Simulation summary

HSE06 predicts that La2MnO4 (space group I4/mmm) (remark: doubtful: the run may have ended in a false, metastable or unconverged electronic or spin state) has a largest spin moment on one atom of 2.724 μB.
PBEsol+U gives cubic MnZrF6 (space group Fm-3m) (+1% biaxial strain in the (001) plane, other dimensions held) a largest spin moment on one atom of 4.701 μB.
HSE06 gives monoclinic Sr3FeCu2O6 (space group C2/m) (fixed Ca3FeCu2O6 cell) a largest spin moment on one atom of 2.687 μB.
HSE06 gives rhombohedral PbMoF6 (space group R-3m) (fixed BaMoF6 cell) a largest spin moment on one atom of 1.308 μB.
PBEsol+SOC predicts that cubic Ba2OsInO6 (space group Fm-3m) (remark: not the ground state) has a largest spin moment on one atom of 1.738 μB and a largest orbital moment on one atom, in size of 0.144 μB.
PBEsol+U gives rhombohedral CrSbF6 (space group R-3) a largest spin moment on one atom of 2.851 μB.
HSE06 gives rhombohedral Mn4HgSTe4 (space group R3m) (fixed Mg4HgSTe4 cell) a largest spin moment on one atom of 4.709 μB.
HISS gives tetragonal SmBi2O4Br (space group P4/mmm) a largest spin moment on one atom of 4.955 μB.
PBEsol+SOC predicts that TiAgF6 (space group P-1) has a largest spin moment on one atom of 0.582 μB and a largest orbital moment on one atom, in size of 0.110 μB.
PBEsol gives orthorhombic MgNiO2 (space group Pmmm) a largest spin moment on one atom of 1.287 μB.
AM05+U gives tetragonal VTl2F4 (space group I4/mmm) (under biaxial strain of +0.8% in the (001) plane) a largest spin moment on one atom of 2.706 μB.
N12-SX gives trigonal VInSbF6 (space group P3) a largest spin moment on one atom of 2.684 μB.